Calculated properties

formula, case, functional, remark, result
excess argon atom in a-WN, "mean over cells, without zero-point energy", RPBE on rescaled r²SCAN geometries, "not checked against measurements; a most stable site has a host atom moved to another place, and a lower one may have been missed; a learned potential made the glass", "solution energy at the most stable site (per atom, from Ar gas) 4.14 eV"
an extra C atom in amorphous W2C, "in one cell, at the most stable site, with nearby atoms W 2.07, W 2.14, W 2.14, W 2.15, W 2.20, W 2.21 Å away, without zero-point energy", RPBE on rescaled r²SCAN geometries, not checked against measurements; a learned potential made the glass, "solution energy at the most stable site (per atom, from diamond) 0.17 eV"